Computed values

PbB₂SO₂F₂ (Cm) was studied in optB86b-vdW (remark: doubtful: the cell and its end members may not have kept one structure), where its mixing energy relative to PbB₂O₃F₂ and PbB₂S₃F₂ in the P31m structure equals 42.14 meV atom⁻¹.